DFT results

With LAK on r2SCAN geometries, we obtain for an O atom (bonded to 1 In and 2 Ga; 3.01 Å from the defect) at an O vacancy holding one H (charge +1; as H on metal; the missing O was bonded to 1 In and 2 Ga; nearest metals Ga at 2.1 Å, In at 2.3 Å, Ga at 2.7 Å, Ga at 3.3 Å and In at 3.5 Å) in amorphous In-Ga-O with In:Ga = 3:1 (remark: such values missed their lab check; a learned potential made the glass) an oxygen-17 quadrupolar coupling C_Q of 3.40 MHz.
With a mean-field microkinetic model on RPBE//rev-vdW-DF2 (worse than guessing on published processes), we obtain for thermal ALD of NiSi2 on Si-terminated NiSi2(111) from Ni(iPr-dad)2, then SiHCl3, then H2 (doses: 10 Pa for 2 s then 100 Pa for 10 s then 100 Pa for 10 s, with 5 s purges, iPr-dad: 1,4-diisopropyl-1,4-diazabutadiene) (remark: this model missed its lab check; growth from the precursor alone may be false; the model has no sink for the precursor's carbon, so any that stays limits growth; some by-products' volatility is assumed; saturation is unsure, as dense layers rebuild the surface; no growth of NiSi2; that may be false, as this functional puts deposition too far uphill) a net Ni atom uptake per ALD cycle at 400 °C of 0.00 atoms/nm² and a net Si atom uptake per ALD cycle at 400 °C of 0.00 atoms/nm².